Simulation summary

compound & system & method & remark & result \\
\hline
the gas-phase ligand exchange Cu(acac)2 + Si2H6 → CuH(acac) + CH3C(O)CHC(CH3)OSiH2SiH3 & acac: acetylacetonate & transition-state theory with Eckart tunneling on ωB97M-V//ωB97X-D3(BJ) & not checked against measurements; a lower saddle may exist & common logarithm of the high-pressure limiting rate coefficient in cm³ molecule⁻¹ s⁻¹ at 100 °C -26.5; common logarithm of the high-pressure limiting rate coefficient in cm³ molecule⁻¹ s⁻¹ at 200 °C -24.1; common logarithm of the high-pressure limiting rate coefficient in cm³ molecule⁻¹ s⁻¹ at 300 °C -22.5; common logarithm of the high-pressure limiting rate coefficient in cm³ molecule⁻¹ s⁻¹ at 400 °C -21.3 \\
V_O+H complex in a-InSiO with In:Si = 14:1 & - & HSE06 (relaxed in HSE06) & a learned potential made the glass; not checked against measurements; leaves out levels buried in the valence band; some of its traps are shallow in r2SCAN, and may ionise in a larger cell & site-to-site spread (SD) of the occupied defect Kohn-Sham eigenvalue, charge state -1 0.26 eV \\
a-In–Ga–Zn–O with cation ratio In:Ga:Zn = 1:1:2 & Zn atom (neighbours O at 1.88, 2.06 and 2.07 Å; H at 1.61 Å; nearest metal Zn at 2.76 Å; 1.61 Å from the defect) at an O vacancy holding two H (charge 0; as two H on metals; the missing O was bonded to 1 In, 1 Ga and 2 Zn; nearest metals In at 2.1 Å, Zn at 2.1 Å, Zn at 2.1 Å, Ga at 2.5 Å and Zn at 3.4 Å) & HSE06 on r2SCAN geometries & such values missed their lab check; a learned potential made the glass & electric quadrupole interaction constant C_Q(⁶⁷Zn) 25.1 MHz; η (EFG) 0.89 \\
splitting of surface-bound SiFI₂ into surface-bound SiFI and one iodine adatom on the silicon/titanium-terminated (131) face of C54 TiSi₂ (a-axis shortest, c-axis longest) & - & r2SCAN+rVV10//rev-vdW-DF2 & the same calculation in rev-vdW-DF2 missed its lab check & forward activation barrier from the adsorbed reactant 0.07 eV \\
zinc-blende ZnSe & point defect I_Se & r2SCAN with HSE06 band edges & a further charge may be stable; this method missed its lab check & most positive stable charge state 1 e; lowest stable defect charge state 0.00 e \\
the gas-phase protolysis MoO2(OH)Cl + H2O → MoO2(OH)2 + HCl & - & transition-state theory with Eckart tunneling on PW6B95-D3(BJ)//ωB97X-D3(BJ) & the same calculation in ωB97M-V missed its lab check on rates & common logarithm of the high-pressure limiting rate coefficient in cm³ molecule⁻¹ s⁻¹ at 100 °C -20.8; common logarithm of the high-pressure limiting rate coefficient in cm³ molecule⁻¹ s⁻¹ at 200 °C -19.3; common logarithm of the high-pressure limiting rate coefficient in cm³ molecule⁻¹ s⁻¹ at 300 °C -18.3; common logarithm of the high-pressure limiting rate coefficient in cm³ molecule⁻¹ s⁻¹ at 400 °C -17.6 \\
a-In–Ga–Zn–O with cation ratio In:Ga:Zn = 1:3:2 & O atom (bonded to 2 Ga and 1 Zn; 3.37 Å from the defect) at interstitial H (charge +1; as a hydroxyl; nearest metals Zn at 2.3 Å, In at 2.6 Å, Ga at 2.8 Å, Zn at 2.9 Å and Ga at 2.9 Å) & DFT-r2SCAN & such values missed their lab check; a learned potential made the glass; includes a lasting rearrangement of the glass & oxygen-17 quadrupolar coupling C_Q -5.36 MHz; η (EFG) 0.61 \\
amorphous Si₃N₄ surface bearing 4.3 fluorine atoms and 4.3 NH groups per square nanometer & etch step (*N)2(*NH)SiF + CHF3(g) → (*N)2SiF2 + *NH(CHF2) (CHF3 breaking the Si-N back bond (to *NH)), attack on the 1.69 Å bond of the Si with pre-reaction bonds to F (1.59 Å) and N (1.69, 1.80, 1.84 Å), in a cell of 1.16 nm² & r2SCAN+rVV10 & a state is metallic, and so sensitive to the k-mesh; a structure isn't fully relaxed; one patch of a glass that a learned potential made; one site of one small amorphous model; other bonds change too; the surface is metastable, as it has a lower form & zero-point contribution to the activation barrier measured from the adsorbed reactant -0.04 eV; transition-state ZPVE relative to that of the separated reactants -0.01 eV \\